Crystal, Space group, Case, Functional, Remark, Result
Ru3Ni2, P4/mmm, -, SevenNet-0 (machine-learned potential), -, lowest Γ-point phonon frequency excluding acoustic modes (imaginary reported as negative) -39.76 cm^-1
CdB2CGe, Ima2, pressurized to 9 GPa, PBEsol, -, mean atomic volume 12.2 A^3/atom
In4BAsSb4, R3m, -, TPSS, doubtful: it includes the strain energy of another functional's geometry, ΔH_f 0.17 eV atom⁻¹
ordered Ge0.75Si0.25, R3m, "(11-20)-plane biaxial strain: +2.4%, cell clamped out of plane", PBE, -, lowest Γ-point phonon frequency excluding acoustic modes (imaginary reported as negative) 71.74 cm^-1